## NbWO4 (P-421m, No. 113)
PBEsol results
density of electronic states g(E) within roughly 0.4 eV on either side of the Fermi level: 0.383 states/eV per atom

## MnCoNi2 (F-43m)
PBEsol results
remark: doubtful
density of electronic states g(E) within roughly 0.2 eV on either side of the Fermi level: 1.474 states/eV per atom